crystal; case; theory; remark; result
reaction Mo(N(CH3)2)2* → Mo(CH3NCH2)(N(CH3)2)* + H* on Si-terminated hexagonal MoSi2(10-11); -; harmonic transition-state theory on optB88-vdW//rev-vdW-DF2; "the same calculation in rev-vdW-DF2 missed its lab check on barriers; the barrier may be too low, as DFT didn't follow the whole path"; "log10 of the forward rate coefficient in s⁻¹ at 200 °C 3.9; log10 of the forward rate coefficient in s⁻¹ at 300 °C 5.5; log10 of the forward rate coefficient in s⁻¹ at 400 °C 6.7; lg(k_rev/s⁻¹) at 300 °C, site-normalised, unit coverages 4.6"
180° DW on (11-20) in wurtzite-type Zn₀.₅₈₃Mg₀.₄₁₇O; {11-20} inversion domain boundary, 240 sites, one random draw of the alloy disorder; r2SCAN+rVV10; -; "monodomain lattice parameter a 3.242 Å; lattice parameter c of a single domain 5.146 Å"
amorphous oxide of In and Zn in the atomic ratio 2:1; "O atom (bonded to 2 In and 2 Zn; 3.73 Å from the defect) at interstitial H (charge +1; as a hydroxyl; nearest metals Zn at 2.3 Å, In at 2.6 Å, In at 2.6 Å, Zn at 2.6 Å and In at 2.9 Å)"; r²SCAN; "such values missed their lab check; a learned potential made the glass"; "nuclear quadrupole coupling constant C_Q of ¹⁷O -3.05 MHz; EFG asymmetry parameter η 0.79"
amorphous In-Ga-Zn oxide (In:Ga:Zn = 1:1:4); "O atom (bonded to 1 Ga and 3 Zn; 3.95 Å from the defect) at interstitial H (charge -1; as a hydroxyl; nearest metals In at 2.5 Å, Zn at 2.7 Å, Zn at 2.7 Å, Zn at 2.7 Å and Zn at 2.7 Å)"; r²SCAN; "such values missed their lab check; a learned potential made the glass; metals trap two of the electrons, and in HSE06 such forms are almost never as stable as charge +1; includes a lasting rearrangement of the glass"; "nuclear quadrupole coupling constant C_Q of ¹⁷O 1.35 MHz; EFG asymmetry parameter η 0.57"
Pca2_1 HfO₂:Si with 6.25% Si on the cation sublattice and 1.56% uncompensated O vacancies on the O sublattice; unstressed, disorder represented by a single Hf₃₀Si₂O₆₃ quasirandom cell; r²SCAN; not checked against measurements; "cell parameter a 5.272 Å; cell length b 4.996 Å; c 5.016 Å"
antipolar Pbca phase of ZrO₂ with 6.25% Ti substitution on the cation sublattice; Zr₃₀Ti₂O₆₄ SQS supercell, one configuration, matched to the polar phase's (111) plane at 0% biaxial strain, own lowest-energy orientation; HSE06 on r2SCAN+rVV10 geometries; not checked against measurements; "highest occupied level relative to that of the polar Pca2_1 film, aligned at the anions -0.10 eV; ΔEC relative to the polar Pca21 film (aligned at the anions) -0.16 eV"
the asymmetric 44.4° grain boundary (1 -11 5)/(-1 -1 1) (Σ21) in L12 Al3Sc; -; r²SCAN; -; r_max of the interstitial voids (to the nearest nucleus) 2.34 Å
Si(110) covered with hydrogen except at the reacting site; band of the antisymmetric Si-Cl stretch of Cl bonded to Si (one mode per cell) at the reacting site after the step SiHCl3(g) → SiHCl2* + Cl* (at two bonded surface atoms (bare Si and bare Si)), cell area 1.3 nm²; rev-vdW-DF2; the product may have lower forms; mean length of the bonds involved in the stretch 2.071 Å